First-principles data

PBE+D3(BJ) run on HfZrS2Se2 (space group Pm, #6), +1.6% uniaxial strain parallel to [010] finished: calculated energy band gap = 0.45 eV
MACE-MPA-0 (machine-learned potential) run on CePdGa6 (space group P4/mmm, #123) finished: atomic volume = 19.3 Å³/atom